CuAgAs2S2 (Pmn21, #31), -3% biaxial strain parallel to (010) / PBE+D3(BJ) / density of states within about 0.4 eV of the Fermi level 0.076 states/eV per atom